DFT results

[transition-state theory on HSE06-D3(BJ)//r2SCAN+rVV10] a-SiO2 in the dried state (surface concentration of free OH: 1.4/nm²) with Si sites that are strained and exposed, reaction Si3H8 → SiH2(SiH3)* + SiH3* (opening one of the surface's Si-O bonds), supercell area 1.45 nm², p_gas = 10 Pa (remark: r2SCAN+rVV10 missed its lab check on sticking probabilities; one patch of a glass that a learned potential made; the slab has a lower form; with estimated vibrations): lg(k/s⁻¹) for the reaction starting from the adsorbed state, 250 °C = 0.2
[r2SCAN+rVV10] a shorted capacitor of tetragonal (P4mm) BaTiO3 (001) between SrO-ended SrRuO3(001) electrodes, 21 cation planes thick, ending in TiO2, cubic perovskite SrRuO3 strained to fit the film, abrupt single-domain model, at the interface that the polarization points away from (remark: not checked against measurements): number of contacts per unit area between film Ti and electrode Sr atoms = 25.4 per nm², d_min(Ti_film–Sr_electrode) = 3.40 angstrom, average contact length d_avg from titanium in the film to strontium in the electrode = 3.40 angstrom, number of contacts per unit area between film Ba and electrode Sr atoms = 6.4 per nm², d_min(Ba_film–Sr_electrode) = 3.90 angstrom, average contact length d_avg from barium in the film to strontium in the electrode = 3.90 angstrom
[DFT (r2SCAN)] TiSi2 (space group Fddd), C54 structure, axes b < a < c, in tension along [010], other stresses relaxed: strain energy at 15% tensile strain = 217.9 meV per atom, strain energy at 17.5% tensile strain = 277.3 meV per atom, strain energy at 20% tensile strain = 337.7 meV per atom, strain energy at 22.5% tensile strain = 396.8 meV per atom
[hybrid DFT (HSE06)] Si dangling bond back-bonded to three O atoms near the interface of SiO2 on the polar (0001) and (000-1) faces of 4H-SiC, 4.6 Å into the amorphous SiO2 from interface 1, the Si face, (0001), of 4H-SiC against SiO2, total charge 0, reaction: Si• + HF → Si-F + H (remark: one path at one site in one model; the released atom ends up bonded, not free; an end point may not be fully relaxed; more than one step, with one saddle converged; the reactants have a lower arrangement; not checked against measurements): barrier for the forward reaction = 0.93 eV
[r2SCAN+rVV10 on rescaled PBEsol geometries] cubic copper (space group Fm-3m), silver impurity atom on the (111) facet, close-packed A step (square microfacet), unreconstructed vicinal (557) surface, terrace width 12.4 Å, one Ag per 7.6 Å of step length (remark: not checked against measurements): E_terrace − E_step (total energies at the most stable site of each kind, positive if the step is preferred) = 0.19 eV, change in step line energy upon Ag segregation from the terrace to the step edge = -26 meV/Å, log10 of the step-to-terrace site occupancy ratio (most stable site of each, dilute Boltzmann estimate at 25 °C) = 3.3, log10 of the step-to-terrace site occupancy ratio (most stable site of each, dilute Boltzmann estimate at 200 °C) = 2.1, log10 of the step-to-terrace site occupancy ratio (most stable site of each, dilute Boltzmann estimate at 400 °C) = 1.5
[HSE06+rVV10 on r2SCAN+rVV10 geometries] individual Ti atom on a free-standing 1H-WS2 membrane with a hole of one W atom and the six S atoms bonded to it (remark: the same calculation in r2SCAN+rVV10 missed its lab check; includes a lasting relaxation of the sheet; the empty opening is metastable): maximum binding energy over all sites, relative to the free atom (positive = bound) = 6.69 eV, transition-state energy for penetration relative to the free atom = -6.69 eV, lowest-energy-site energy with respect to an adatom on the pristine monolayer = -5.04 eV, saddle-point energy for permeation through the sheet, relative to an adatom on the pristine sheet = -5.03 eV
[LAK + Landauer transport] Σ59 (553)[1-10] symmetric tilt grain boundary in bcc Mo (remark: the same calculation in r2SCAN missed its lab check): area-specific resistance = 1.01 fΩ m², mean electron reflectivity = 53.8 %, Landauer conductance per unit area = 0.5339 ×10¹⁵ S/m²
[ωB97X-D3(BJ)] gaseous CMe⁺, singlet, cation of: methylcarbon: ZPE = 0.894 eV, lowest vibrational frequency in the harmonic approximation = 301 cm-1, highest ν_harm = 2962 cm-1